Computed values

We ran r2SCANh on CoOsRe3 (P21/m, #11) and found that its V/N is 13.7 Å³ per atom.
We ran DFT-PBEsol on B4CrNd (Pbam, #55) and found that its V/N is 10.2 Å³ per atom.